DFT results

When SnSi6C (space group P3m1, no. 156) is calculated with GFN1-xTB (tight binding), the wavenumber of the lowest-lying optical phonon at the Brillouin zone centre (negative if imaginary) is -37.68 cm-1.